DFT results

Calculations on reacted CoCp2 (split into C10H8Co (on Co) and 2 × H (on Co)) on pristine Co(0001) (surface coverage 1.19 nm⁻²) with r2SCAN on r2SCAN+rVV10 geometries (remark: other products may be lower) yield a work function (WF) of the surface with the adsorbed species of 2.92 eV.
Calculations on gaseous NiO (name: nickel monoxide) with CCSD(T)//ωB97X-D3(BJ) yield an AIE of 9.19 eV.
Calculations on an O atom (bonded to 1 In and 2 Ga; 3.37 Å from the defect) at interstitial H (charge -1; as a hydroxyl; nearest metals In at 2.5 Å, In at 2.6 Å, In at 2.6 Å, Ga at 2.9 Å and In at 3.0 Å) in amorphous In-Ga-Zn oxide (In:Ga:Zn = 1:2:1) with r2SCAN (remark: such values missed their lab check; a learned potential made the glass; it may ionize in a larger cell; metals trap two of the electrons, and in HSE06 such forms are almost never as stable as charge +1; includes a lasting rearrangement of the glass) yield a ¹⁷O QCC (C_Q) of -4.29 MHz and an asymmetry parameter of the nuclear quadrupole interaction of 0.87.
With r2SCAN+rVV10, we obtain for a Ta atom (in C10H28N5Ta; bonded to 5 N, and to O of the surface) of reacted Ta(NMe2)5 (split into C10H28N5Ta (on Ir and O) and 2 × H (on Ir)) on Ir(111) slab with a p(2×2) array of O adatoms in threefold fcc positions (¼ monolayer) (surface coverage 0.98 nm⁻²) (remark: other products may be lower) a length of the shortest tantalum–nitrogen bond of 2.00 angstrom, a max. Ta-N bond distance of 2.44 angstrom, a Ta–O bond length to the surface of 1.99 angstrom and a height above the topmost non-hydrogen atom of the adsorbate-free surface of 2.4 angstrom.